Calculations on a Zn atom (bonded to 4 O; 3.39 Å from the defect) at an O vacancy holding one H (charge +1; as H on metal; the missing O was bonded to 2 In, 1 Ga and 1 Zn; nearest metals In at 2.1 Å, Ga at 2.1 Å, In at 2.2 Å, Zn at 2.4 Å and Zn at 3.4 Å) in a-In–Ga–Zn–O with cation ratio In:Ga:Zn = 4:1:1 with DFT-r2SCAN (remark: such values missed their lab check; a learned potential made the glass) yield an electric quadrupole interaction constant C_Q(⁶⁷Zn) of 23.9 MHz and a ηQ of 0.80.

Calculations on a complex of a Sn atom occupying an In lattice site and a missing Ga atom (Sn(In)–v(Ga)) in InGaZnO4 (space group No. 10) (Ga and Zn ordered in rows, charge -2, on the In site with 6 O at 2.17 to 2.23 Å, atom: Sn with 6 O at 2.03 to 2.16 Å, part of the defect) with r2SCAN ΔSCF (remark: such values missed their lab check, which had only other elements) yield a Sn 3d binding energy minus that of tin substituting for gallium in charge state +1 of -1.22 eV, a Sn 3d initial-state CLS vs. Sn_Ga (q = +1) of -1.19 eV and a Sn 3d XPS shift due to final-state effects (referenced to tin substituting for gallium in the +1 charge state) of -0.03 eV.